Relaxed structures from a DFT study of interstitial O near the interface of amorphous SiO2 on amorphous InGaZnO4

They can include metastable forms and reference structures, such as a clean host or a free molecule. Learned potentials proposed many of the starting structures, and made any amorphous part.

A periodic cell (Ga40In40O301Si70Zn40, charge -2), relaxed in HSE06:
491
Lattice="11 11 0 -11 11 0 0 0 26.3236" pbc="T T T"
O -4.125 15.564 0.022
O 7.631 9.967 0.15
Si -1.701 10.072 0.083
Si 9.318 10.075 0.071
O -3.392 9.965 0.173
O -1.264 11.556 0.324
O 9.763 11.552 0.349
O -4.293 12.904 0.409
O 6.726 12.898 0.405
O 1.559 7.513 0.526
O 4.644 14.76 0.548
O 1.544 18.512 0.523
Zn 0.437 5.829 0.587
Zn 8.848 13.145 0.587
Zn -2.154 13.154 0.588
O -6.362 14.778 0.552
Zn 0.439 16.813 0.59
O 2.168 2.518 0.706
Ga -4.735 11.164 0.709
Ga 6.281 11.157 0.693
O 2.175 13.515 0.722
O -8.846 10.488 0.801
O 2.196 10.484 0.818
In -5.625 5.79 0.923
In 5.389 5.813 0.938
O -1.467 6.06 0.983
O -1.464 17.071 0.984
O -4.359 7.437 1.096
O 6.665 7.453 1.099
O -1.019 9.068 1.176
O -1.006 20.057 1.161
In -2.389 7.61 1.853
In -2.374 18.609 1.887
Ga 0.909 19.72 1.935
Zn 2.976 3.894 1.983
Ga 0.959 8.716 1.967
Zn 2.963 14.868 2.023
O -1.96 3.241 2.15
O -1.995 14.266 2.145
O 1.043 4.744 2.175
In -9.097 12.026 2.191
In 1.912 12.016 2.219
O 1.029 15.744 2.189
O 6.03 10.767 2.441
O -4.979 10.785 2.463
O 4.297 5.416 2.677
Zn -6.412 9.403 2.738
Zn 4.579 9.39 2.749
O 4.276 16.411 2.668
Ga -0.326 3.624 2.841
O -8.311 8.484 2.843
Ga -0.348 14.62 2.842
O 2.706 8.476 2.877
O -0.041 7.475 3.076
O -10.269 10.271 3.104
O 0.761 10.257 3.114
O 5.963 13.875 3.132
O -0.055 18.491 3.096
O 0.34 12.978 3.198
O -5.041 13.842 3.174
O 0.416 2.014 3.273
O -7.511 10.949 3.353
O 3.517 10.931 3.374
O -7.902 13.541 3.432
Zn -3.169 13.518 3.447
O 3.061 13.504 3.454
Zn 7.838 13.567 3.475
O -2.872 8.569 3.601
O 8.155 8.566 3.644
Zn 3.629 18.001 3.749
Zn 3.638 7.005 3.777
Zn -3.594 10.322 3.837
Zn 7.406 10.321 3.821
Ga -5.475 15.509 3.802
Ga 5.53 15.528 3.795
O -4.004 5.629 3.855
Zn 0.785 5.907 3.915
O -4.011 16.607 3.915
Zn 0.781 16.902 3.911
In -5.979 12.205 4.015
In 5.035 12.225 3.96
Ga -8.791 9.876 4.168
Ga 2.213 9.924 4.249
O -2.476 11.871 4.217
O 8.546 11.868 4.189
O -5.897 8.221 4.255
O 5.138 8.206 4.256
O -0.663 4.541 4.468
O -0.686 15.549 4.462
In -0.384 0.633 4.623
In -0.368 11.649 4.635
In -1.089 8.158 4.744
Zn -4.195 7.409 4.787
In -1.073 19.166 4.79
O 2.399 6.129 4.946
Zn 6.824 7.398 4.854
O 2.383 17.194 4.951
O -4.861 10.877 5.246
O 6.17 10.911 5.221
Ga -8.463 13.212 5.171
Ga 2.582 13.166 5.271
In -2.606 5 5.361
O 1.717 11.534 5.38
O -9.29 11.568 5.382
In -2.617 15.944 5.383
O 7.328 14.216 5.484
O -6.267 15.569 5.46
O 4.757 15.689 5.464
O -0.586 9.864 5.638
O -3.733 14.17 5.57
O -8.419 9.027 5.717
O 2.632 9.017 5.75
O -0.477 20.858 5.7
O -2.485 7.003 5.773
O 4.365 13.002 5.813
O -2.444 17.957 5.808
Zn 5.038 9.33 5.934
O -6.77 12.873 5.892
Zn -5.952 9.311 5.976
O 0.155 7.001 6.075
O 1.829 14.64 6.101
O 0.151 18.03 6.133
O 1.839 3.574 6.232
O -0.904 1.881 6.275
Zn -0.149 3.679 6.295
Ga 3.131 4.98 6.311
In -3.072 12.263 6.336
In 7.919 12.286 6.303
O -0.917 12.922 6.251
Zn -0.119 14.697 6.293
Ga 3.112 15.988 6.293
Ga 1.865 7.532 6.509
Ga 1.862 18.533 6.528
Ga -5.368 14.521 6.736
Ga 5.626 14.574 6.705
O 6.211 7.956 6.948
O -4.82 7.945 6.969
O -1.538 4.829 7.255
In -9.032 10.486 7.253
O -1.558 15.801 7.276
O 3.011 6.404 7.447
O -2.882 10.52 7.441
O 8.155 10.553 7.43
Ga -0.934 6.639 7.549
Zn -0.99 9.835 7.525
O 4.306 10.218 7.484
In 2.083 10.477 7.497
O 6.196 12.933 7.506
O 2.937 17.376 7.468
Ga -1.012 17.634 7.539
O -4.383 4.941 7.623
O -6.782 10.143 7.553
Ga -6.518 11.963 7.636
Ga 4.557 12.042 7.588
O -4.893 12.828 7.58
Zn -0.991 20.846 7.579
O 2.742 12.456 7.728
O -4.425 15.901 7.667
Ga -3.495 8.838 7.854
Ga 7.484 8.895 7.87
O -7.033 14.875 7.897
O 3.975 14.921 7.938
O 1.457 8.546 8.131
O -1.798 8.127 8.227
O -8.278 12.26 8.152
O -1.823 19.151 8.233
O 1.569 19.626 8.21
Zn -0.638 1.674 8.308
Zn -0.636 12.697 8.281
Zn -5.308 6.609 8.402
Zn 5.681 6.674 8.398
O -10.713 10.99 8.432
O 0.22 11.009 8.367
O -2.527 13.23 8.399
O 8.508 13.277 8.426
Ga 2.39 3.007 8.498
Ga -3.024 4.071 8.569
Ga 2.43 13.989 8.593
Ga -3.053 15.02 8.592
O 0.565 3.252 8.758
O 0.385 6.155 8.817
O 0.59 14.27 8.759
O 0.318 17.177 8.833
Ga 6.824 12.56 9.344
In 2.312 7.027 9.403
Ga -4.198 12.454 9.357
In 2.26 17.944 9.427
O -6.686 7.609 9.523
O 5.073 11.846 9.488
O 4.362 7.705 9.569
O -4.181 9.09 9.565
O 6.8 9.175 9.563
Ga -0.2 4.67 9.688
In -6.271 9.595 9.684
In 4.676 9.746 9.705
O -5.987 11.688 9.65
Ga -0.216 15.666 9.69
O 2.598 10.501 9.755
Zn -6.161 15.065 9.804
O -2.034 4.92 9.899
O -4.384 14.261 9.911
O 6.645 14.369 9.909
Zn 4.802 14.991 9.896
O -2.054 15.834 9.931
Zn 0.856 9.67 9.995
Zn 0.895 20.622 9.995
O 3.121 13.873 10.344
O -7.866 13.975 10.274
O -4.691 6.182 10.431
O -4.703 17.044 10.36
O 3.485 5.524 10.498
O 3.485 16.497 10.593
O -8.153 10.095 10.743
In -2.664 9.656 10.841
In 8.286 9.81 10.82
O 10.271 10.361 10.829
O -3.333 11.686 10.771
O 7.668 11.825 10.803
O -0.72 10.322 10.883
In -7.815 12.085 11.036
O 1.357 18.967 11.125
Ga -3.037 5.884 11.174
O 1.509 8.068 11.156
In 3.16 11.919 11.2
Ga -3.081 16.784 11.215
O 0.571 4.978 11.332
Ga 4.793 6.628 11.273
Ga -6.235 6.719 11.309
O 0.524 15.931 11.367
O -1.196 2.544 11.464
Zn 2.419 4.267 11.544
O -1.224 13.445 11.489
O -1.965 7.304 11.614
Zn 2.369 15.208 11.567
O -2.032 18.206 11.666
Ga -0.434 0.899 11.844
O 4.248 10.177 11.797
In -3.268 13.589 11.789
In 7.764 13.72 11.817
Ga -0.397 11.842 11.913
O 1.292 1.496 11.998
O -6.263 8.473 12.077
O 1.309 12.446 12.111
In 0.196 6.904 12.348
O -5.255 13.383 12.349
O 5.749 13.659 12.374
In 0.081 17.879 12.391
O 4.79 7.89 12.518
O -3.343 4.719 12.565
O -3.394 15.554 12.552
Zn -0.329 3.833 12.669
In -8.316 8.895 12.738
O -3.437 9.467 12.75
O 7.404 9.563 12.671
Zn -0.517 14.837 12.652
In 2.83 8.712 12.906
O 4.478 5.306 13.044
Ga 5.533 9.548 13.134
O -7.362 12.056 13.106
O 4.56 16.772 13.101
O 3.633 12.43 13.232
O 2.182 6.685 13.423
O 9.885 11.014 13.398
Zn -2.616 18.974 13.413
O 2.292 4.032 13.48
Zn -2.472 7.905 13.471
Ga -5.238 9.174 13.529
O -1.024 10.967 13.48
O 2.442 15.221 13.505
O 2.171 17.887 13.451
Si -5.846 12.483 13.569
Si 5.175 12.745 13.618
O -0.739 5.498 13.656
O -0.597 8.31 13.722
O -5.036 11.076 13.729
Zn -3.051 11.141 13.742
O -0.804 16.474 13.716
O -0.69 19.382 13.677
O 1.417 9.957 13.801
O -9.665 10.097 13.76
Zn 7.895 11.208 13.76
O 5.968 11.336 13.754
Si 3.089 5.418 13.913
In 6.045 15.387 13.893
Si 3.119 16.658 13.938
In 1.9 1.937 14.012
O -2.742 13.03 14.033
O 8.265 13.12 13.992
In -4.975 15.188 13.961
In 1.907 13.15 14.099
Si -0.206 20.849 14.135
O -0.117 2.63 14.171
Si -0.117 9.782 14.189
O -0.132 13.659 14.156
O -4.245 7.823 14.447
O -6.897 9.185 14.549
O 4.158 9.348 14.524
O 6.934 7.799 14.569
O -5.827 13.49 14.801
O 5.287 13.739 14.851
Si -1.517 2.542 14.982
Si -1.506 13.476 15.002
Si -1.193 5.452 15.201
Si -1.177 16.371 15.294
O -1.869 4.027 15.543
O 3.412 5.51 15.494
O -2.267 6.651 15.482
O -4.536 16.315 15.535
O 3.455 16.65 15.524
O -4.61 5.41 15.575
O -1.862 14.934 15.598
Si -3.898 6.801 15.677
Si -3.814 17.716 15.722
O -0.629 21.026 15.703
O -0.606 9.918 15.752
O -2.176 17.522 15.787
O -8.846 12.951 15.983
O 0.099 5.651 16.137
Si -6.902 9.663 16.107
Si 4.139 9.736 16.089
O 2.105 13.016 16.076
O 0.213 16.49 16.111
O -1.275 1.545 16.229
O -1.213 12.454 16.216
O -5.59 10.581 16.319
O 5.402 10.692 16.345
O -3.066 10.722 16.527
O 7.923 10.772 16.523
O -8.217 10.471 16.554
O 2.805 10.514 16.566
Si -1.452 10.929 16.677
Si 9.525 11.003 16.662
Si 3.609 5.078 17.037
Si 3.676 16.126 17.045
O -4.248 7.481 17.098
O -6.718 8.438 17.13
O 4.323 8.466 17.055
O -6.552 14.723 17.121
O 4.451 14.74 17.113
O 6.724 7.307 17.166
Si -8.482 11.963 17.165
Si 2.516 11.985 17.207
Si -4.452 11.163 17.276
Si 6.556 11.21 17.3
O -4.64 12.762 17.436
O 6.38 12.806 17.49
Si 0.614 5.492 17.641
Si 0.666 16.453 17.64
O 2.115 4.9 17.67
O 2.205 15.977 17.724
Si -5.655 7.506 17.901
Si 5.298 7.48 17.873
O 4.424 6.127 17.961
O -7.166 12.387 18.027
Si -5.994 13.496 17.971
Si 5.008 13.53 17.988
O 4.575 17.103 17.98
O 3.832 12.428 18.064
O -1.02 10.709 18.209
O 9.982 10.752 18.181
O 0.604 6.987 18.275
O -9.672 11.912 18.258
O 1.337 11.867 18.311
O 0.566 17.958 18.252
O -0.401 4.559 18.5
O -0.324 15.495 18.5
O -4.518 10.525 18.762
O 6.503 10.528 18.768
Si -0.04 0.703 19.05
Si -0.043 11.663 19.08
O -0.877 2.067 19.272
O 5.701 8.077 19.344
O -0.878 13.031 19.294
O -5.222 8.068 19.367
O -5.624 14.045 19.458
O 5.375 14.092 19.47
O 2.614 8.15 19.587
O 2.591 19.08 19.587
Si 1.195 7.382 19.707
Si 1.14 18.364 19.691
Si -0.653 3.577 19.754
Si -0.614 14.54 19.762
Si -5.125 9.598 19.923
Si 5.876 9.593 19.91
O -6.662 9.935 20.326
O 4.362 9.982 20.364
O 3.119 3.924 20.477
O 1.436 6.027 20.538
O 0.193 8.362 20.514
O -10.722 11.033 20.477
O 0.252 10.999 20.514
O 3.134 15.029 20.481
O 0.158 19.398 20.453
O 1.314 17.022 20.564
O 0.639 3.548 20.708
O -1.906 4.076 20.671
O 0.678 14.494 20.72
Si -6.295 14.81 20.69
Si 4.71 14.84 20.708
O -1.861 15.073 20.671
Si -7.679 8.798 20.845
O 5.227 5.336 20.863
Si 3.347 8.838 20.862
O 5.29 16.341 20.908
Si 1.793 4.571 21.098
Si 1.773 15.585 21.11
O -4.281 9.792 21.273
O 6.745 9.751 21.255
Si 0.604 20.705 21.312
Si 0.621 9.687 21.356
O -6.971 7.635 21.734
O 4.047 7.655 21.735
O -8.827 9.555 21.69
O 2.194 9.574 21.722
Si -5.993 6.402 22.087
Si 5.004 6.398 22.058
O -6.016 13.991 22.051
O 4.952 13.985 22.055
Si -2.195 3.947 22.256
Si -2.161 14.954 22.254
O 6.475 6.934 22.396
O -4.544 6.982 22.443
O -3.438 14.017 22.521
O 7.537 13.999 22.523
O 1.917 4.752 22.692
O 1.907 15.762 22.702
O -0.169 20.775 22.705
O -2.106 8.015 22.818
O -0.148 9.749 22.754
Si 6.77 10.342 22.774
Si -4.224 10.364 22.797
O -2.111 19.024 22.82
O -4.892 11.83 22.922
O 6.083 11.803 22.881
O -0.859 3.429 22.998
O -2.496 5.395 22.96
Si -4.862 13.428 23.016
Si 6.111 13.401 23.005
O -0.836 14.426 23.006
O -2.455 16.405 22.955
O -2.636 10.585 23.085
O 8.349 10.591 23.091
Si -3.154 6.864 23.207
Si -3.149 17.859 23.191
O 4.366 5.578 23.329
O 4.362 16.576 23.349
Si -1.563 9.433 23.411
Si 9.435 9.447 23.396
O 6.121 9.326 23.82
O -4.881 9.359 23.847
Si 2.917 5.084 23.898
Si 2.908 16.084 23.909
O -5.189 13.914 24.526
O 5.792 13.865 24.523
Si -0.443 3.465 24.566
Si -0.44 14.465 24.578
O 2.367 6.367 24.735
O 2.354 17.37 24.737
O 0.733 2.388 24.811
O 2.965 3.716 24.776
O -3.408 6.9 24.813
O 0.728 13.384 24.837
O 2.955 14.718 24.786
O -3.423 17.889 24.796
O -1.342 9.356 24.996
O -1.305 20.38 24.978
O -8.179 9.105 25.071
O 2.828 9.106 25.071
O -8.024 11.946 25.081
O 2.977 11.948 25.086
O -0.122 4.957 25.157
O -0.118 15.956 25.168
O -1.867 3.189 25.324
O -1.874 14.2 25.323
Si 2.242 2.389 25.415
Si 2.242 13.387 25.433
In -4.816 8.443 25.631
In 6.192 8.445 25.622
In -2.307 5.267 25.654
Si 2.753 7.604 25.715
In -2.309 16.276 25.657
Si 2.742 18.603 25.716
Si -7.839 10.508 25.866
Si 3.176 10.509 25.865
Si -5.049 14.23 26.104
Si 5.952 14.213 26.093
O -6.708 7.296 26.193
O 4.305 7.3 26.193
O -4.132 4.556 26.31
O -6.236 10.333 26.302
O 4.79 10.333 26.265
